First-principles data

| Crystal | Space group | Method | Stiffness matrix element C33 [GPa] | Stiffness matrix element C44 [GPa] | Hill-averaged Poisson ratio | Longitudinal wave velocity of the polycrystalline aggregate [km s⁻¹] | Transverse sound velocity vt of the polycrystalline aggregate [km s⁻¹] | Debye characteristic temperature from elastic data [K] |
|---|---|---|---|---|---|---|---|---|
| NaBe4Sb3 | R-3m | PBEsol | 70.15 | 10.85 | 0.346 | 3.876 | 1.883 | 232.6 |